Computed values

GaBAl6N8 (space group Cm) was studied in RPBE+D3 (remark: doubtful: it includes the strain energy of another functional's geometry), where its E$_{mix}$ (ref. GaAl$_{3}$N$_{4}$ and BAl$_{3}$N$_{4}$, both Cm) equals 11.95 meV/atom.